Calculated properties

| Compound | Symmetry | System | Functional | Remark | Result |
|---|---|---|---|---|---|
| Ge3Si3Sn2 | No. 1 | antimony replacing germanium (Sb(Ge)) (site 2 of 6), 1 of 12 replaced | PET-OMAD-S (machine-learned potential) | - | ΔE_sub 0.49 eV |
| GaTe2Tl | No. 140 | - | DFT (PBEsol) | - | E_f -0.33 eV atom⁻¹ |
| GeSi5 | I-4m2 | (100) surface, 3.9 Å film, hydrogen-capped | HSE06@PBE | - | calculated direct band gap 2.874 eV |
| Ge3N8Si3 | No. 174 | oxygen replacing nitrogen (O(N)) (next to 2 Ge and 1 Si), 1 of 16 replaced | DFT (PBE) | doubtful: it includes the strain energy of another functional's geometry | ΔE_sub -0.28 eV |